First-principles data

formula	case	method	remark	result
reaction Rh(acac)(cod)* → Rh(CH3C(O)CHC(CH2)O)(cod)* + H* on Rh(111) precovered with 15.9 Zn per nm²	1.57 nm² cell, acac: acetylacetonate, cod: 1,5-cyclooctadiene	harmonic transition-state theory on r2SCAN+rVV10//rev-vdW-DF2	the same calculation in rev-vdW-DF2 missed its lab check on clean surfaces' barriers; the slab's lower magnetic state isn't used; may be too fast, as any rise to the separated fragments isn't counted	decadic logarithm of the forward rate coefficient in s⁻¹ at 200 °C 1.6; decadic logarithm of the forward rate coefficient in s⁻¹ at 300 °C 3.4; decadic logarithm of the forward rate coefficient in s⁻¹ at 400 °C 4.7; log10 of the probability of reaction per surface impingement from the gas at 300 °C -5.9
loss of one N atom from adsorbed N₂O to the Ir(111) surface, leaving NO* and N*, at a CH₂CHCH₂ precoverage of 2.9 per nm²	supercell area of 1.03 nm²	harmonic transition-state theory on RPBE//rev-vdW-DF2	the barrier may be far too high, as the path may not begin at the reactant's lowest pose; the reactant is unbound in this method, so this means little	decadic logarithm of the forward rate coefficient in s⁻¹ at 200 °C 3.7; decadic logarithm of the forward rate coefficient in s⁻¹ at 300 °C 5.3; decadic logarithm of the forward rate coefficient in s⁻¹ at 400 °C 6.4